| Crystal | Space group | Theory | Result |
|---|---|---|---|
| CoGeZr | #129 | r2SCAN meta-GGA | unit cell dimension a 3.814 Å; unit cell dimension c 6.428 Å; ρ_calc 7.913 g cm⁻³; average nearest-neighbor distance 2.525 Å; minimum nearest-neighbour distance 2.406 Å |
| CuIr4RuW2 | #156 | DFT (PBEsol) | E_f -0.1 eV per atom |